First-principles data

LTON (Ima2)
functional: a calculation of effective masses (r2SCAN on HSE06's structure, without spin-orbit coupling)
average hole effective mass: 0.77 m_e
electron effective mass for density of states calculations: 1.92 m_e
minimum directional electron effective mass: 0.49 m_e
heaviest principal electron mass: 3.97 m_e
energy separation to the next conduction band at the CBM: 0.09 eV
valence-band DOS effective mass: 2.39 m_e

thallium tantalum sulfide TlTaS₃ (Pnma)
functional: r2SCAN+rVV10, averaged at 300 K
average hole effective mass: 1.13 m_e

α-zirconium nitride bromide
functional: r2SCAN+rVV10, averaged at 300 K
average hole effective mass: 0.83 m_e

AgF₄O₂Tc (P4̄2₁m)
functional: r²SCAN
heat of formation: -1.7 eV atom⁻¹